Simulation summary

r2SCAN+rVV10 run on BP, two-dimensional (2D) nanosheet, two layers, turned 180°, B over a hollow finished: interlayer binding energy Eb of the two sheets = 0.209 J/m^2
PBE+D3(BJ) run on MoSeTe, two-dimensional (2D) nanosheet, two layers, parallel, Se over a hollow finished: interlayer binding energy Eb of the two sheets = 0.548 J/m^2
revPBE+D3(BJ) run on CuI, sheet, two layers, turned 180°, I over a hollow finished: interlayer binding energy Eb of the two sheets = 0.482 J/m^2
PBE+D3(BJ) run on PtSe2, two-dimensional (2D) nanosheet, two layers, parallel, Se over Pt finished: interlayer binding energy Eb of the two sheets = 0.441 J/m^2
PBE+D3(BJ) run on CdF2, two-dimensional (2D) nanosheet, two layers, turned 180°, F over F finished: interlayer binding energy Eb of the two sheets = 0.108 J/m^2